| Crystal | Space group | Case | Functional | Remark | Result |
|---|---|---|---|---|---|
| 4Hb-TaSe$_{2}$ | P6$_{3}$/mmc | vanadium-for-Ta substitution (site 2 of 2), 25% V | rVV10 | doubtful | spin polarization near the Fermi level -8.44 %; net spin magnetization integrated over the cell 0.849 Bohr magnetons |
| CoCu$_{2}$Al$_{2}$(110) surface | I4mm | 6.3 Å film | r²SCAN+rVV10 | doubtful | spin polarization near the Fermi level -11.63 % |
| Zr2Co12P7 | P-6 | - | DFT (r2SCAN) | doubtful: the average over energy may be far from the value at the Fermi level itself, and can even change the other way | spin polarization near the Fermi level 14.78 % |
| MnAuAg(110) surface | I4mm | 11.8 Å film | DFT (r2SCAN) | - | spin polarization near the Fermi level -22.27 %; maximum site-projected spin moment 4.445 Bohr magnetons |